Simulation summary

HSE gives TaCo2Ni(0001) in R-3m (t_film = 6.2 Å) (remark: doubtful) a WF of 4.73 eV.
r²SCAN predicts that SrPtAs in P-6m2 has a near-Fermi-level density of states (DOS, window half-width ≈ 0.2 eV) of 0.475 states/eV per atom and a Fermi velocity averaged over the Fermi surface of 6.100 10⁵ m/s.
rVV10 predicts that a sheet of NiNb2S4Se2 in C2/m (1-layer-thick film) has a cleaving energy of 0.43 J m-2.
r²SCAN+rVV10 gives a neutral vacant O site (site 1 of 4) in σ-Ni2P2O7 (44-atom cell, chemical potentials of the pure elements) (remark: not the ground state; doubtful: it includes the strain energy of another functional's geometry) an E_f of 4.14 eV.